{"compound": "amorphous InGaZnO4 (a-InGaZnO4)", "system": "O atom (bonded to 2 In, 1 Ga and 1 Zn; 3.21 Å from the defect) at an O vacancy (charge 0; the missing O was bonded to 1 In, 1 Ga and 1 Zn; nearest metals In at 1.8 Å, Zn at 1.9 Å, Ga at 2.3 Å, In at 2.9 Å and In at 3.5 Å)", "method": "DFT-r2SCAN", "remark": "such values missed their lab check; a learned potential made the glass", "electric quadrupole coupling constant C_Q of the O-17 nucleus [MHz]": -2.69, "electric field gradient asymmetry parameter": 0.26}
{"compound": "OH-terminated α-cristobalite SiO2(101) (4.9 single silanols/nm²)", "system": "etch step (*NH)3SiF + HF(g) → (*NH)2SiF2 + *NH2 (HF breaking the Si-N back bond; NH in place of three of the site's O neighbours), cell area 1.63 nm²", "method": "ωB97M-V//r2SCAN+rVV10", "remark": "not checked against measurements", "reactant adsorption energy before reaction (negative means binding) [eV]": -0.62, "reaction energy from the separated reactants to the product [eV]": -0.52, "reaction energy from the separated reactants to the product, at the best site found [eV]": -0.67}
{"compound": "hydroxylated monoclinic HfO2(-111), with 2.3 terminal OH and 2.3 bridging OH per nm²", "system": "band of the antisymmetric Hf-O stretch of O bonded to three Hf (mixed with the bend of OH bonded to two Hf; skeletal bend at Hf bonded to seven O; one mode per cell) at the reacting site after the step O-HfCl3* + H2O → O-HfCl2(OH)* + HCl (earlier: HfCl4 binds at O-H and loses Cl as HCl), 1.3 nm² cell", "method": "DFT-PBEsol", "remark": "not checked against measurements; the product may have lower forms; rough, from few k-points", "IR band intensity per simulation cell (sum over both field directions parallel to the surface) [km/mol]": 180}
{"compound": "amorphous gallium zinc oxide with an atomic Ga:Zn ratio of 5:1", "system": "O atom (bonded to 3 Ga and 1 Zn; to 3 Ga without the defect; 3.72 Å from the defect) at an O vacancy (charge +2; the missing O was bonded to 3 Ga; nearest metals Ga at 2.3 Å, Ga at 2.3 Å, Ga at 2.6 Å, Ga at 2.8 Å and Ga at 3.5 Å)", "method": "DFT-r2SCAN", "remark": "such values missed their lab check; a learned potential made the glass", "electric quadrupole coupling constant C_Q of the O-17 nucleus [MHz]": -3.15, "electric field gradient asymmetry parameter": 0.55}
{"compound": "the 180° domain wall on (100) in polar orthorhombic (Pca21) ZrO2", "system": "with the tetragonal pattern kept and the polar layers shifted by half a cell, at -2% biaxial strain across the polar axis", "method": "DFT-PBEsol", "remark": "not checked against measurements", "polarisation jump ΔP across the wall, oxygen not leaving its cation tetrahedron [μC cm⁻²]": 122.0}
{"compound": "ferroelectric LiNbO3", "space_group": "R3c", "system": "Ni on Li's site", "method": "DFT-HSE06", "remark": "may be too deep; less sure for a partly filled d or f shell; a charge may not be stable; the host's gap is unsure; a less sure level; this method missed its lab check", "charge-state transition level (0/-) referenced to the VBM [eV]": 4.71, "charge-state transition level (0/-) under the CBM [eV]": 0.52}
{"compound": "GaN (gallium nitride)", "system": "complex of a native N interstitial and a native N interstitial (N_i–N_i), charge 0, atom: N with 2 N at 1.24 to 1.36 Å and 1 Ga at 1.89 Å, part of the defect", "method": "r2SCAN ΔSCF", "remark": "such values missed their lab check", "N 1s core-level shift relative to the perfect crystal [eV]": 3.58, "initial-state component of the nitrogen 1s XPS chemical shift, referenced to the defect-free host [eV]": 3.21, "ΔEB(N 1s) due to final-state effects (vs. the pristine host) [eV]": 0.37}
{"compound": "cubic indium oxide", "system": "F at an interstitial site (F_i), lowest-energy structure on the migration pathway", "method": "DFT-HSE06", "remark": "not checked against measurements", "ΔV_rel (q = -1, EF = EV) [Å3]": 6.8, "Ω_rel for q = -1 with EF at the conduction-band minimum [Å3]": 0.9}
{"compound": "Si(100)(2×1)-H, one H atop each dimer atom", "system": "etch step (*Si)Si(OH)3 + HF(g) → *SiH + SiF(OH)3(g) (HF breaking the last Si-Si back bond; once the site has reacted with 2 H2O), cell area 1.18 nm²", "method": "r2SCAN+rVV10", "interatomic Si-F distance in the activated complex (bond made by the reaction) [Å]": 2.29, "interatomic Si-H distance in the activated complex (bond made by the reaction) [Å]": 1.79, "F-H separation at the saddle point (bond broken in the reaction) [Å]": 1.28, "Si-Si interatomic distance at the saddle point, a bond the reaction breaks [Å]": 2.71, "minimum possible magnitude of the TS imaginary frequency [1/cm]": 984}
{"compound": "organosilicate glass (SiCOH) with CH2 as a quarter of its bridges (modelled as Si32C16O48H32)", "system": "reaction Si-O + H2O → Si-OH + H-O of one molecule with one Si-O bond, lowest found in a search over such bonds", "method": "rev-vdW-DF2 on r2SCAN+rVV10 geometries", "remark": "barely checked against measurements; the glass is a bond-switching model; probably about 0.2 eV too low, to judge by coupled cluster on molecules", "E(TS) − E(free molecule) − E(empty glass) [eV]": 0.76}
{"compound": "the gas-phase abstraction In(CH3)3 + CH3 → In(CH2)(CH3)2 + CH4", "method": "transition-state theory with Eckart tunneling on r2SCAN-D4//ωB97X-D3(BJ)", "log10 rate constant (cm3 molecule-1 s-1, 100 °C, high-P limit)": -17.3, "log10 rate constant (cm3 molecule-1 s-1, 200 °C, high-P limit)": -16.5, "log10 rate constant (cm3 molecule-1 s-1, 300 °C, high-P limit)": -15.9, "log10 rate constant (cm3 molecule-1 s-1, 400 °C, high-P limit)": -15.4}
{"compound": "Ru(0001) surface with a 1/4 ML p(2×2) oxygen adlayer in hcp hollow sites", "system": "Ga atom (bonded to 3 C, and to O of the surface) of intact adsorbed GaMe3, adsorbed at a surface density of 0.99 × 10¹⁴ per cm²", "method": "r2SCAN ΔSCF on r2SCAN+rVV10 geometries", "remark": "its lab check passed, but had no case like this; its calibration, in a metal, may not carry over; at best metastable, as a reacted form is lower", "Ga 2p3/2 binding energy (referenced to the Fermi level, calibrated to one measured line) [eV]": 1115.96}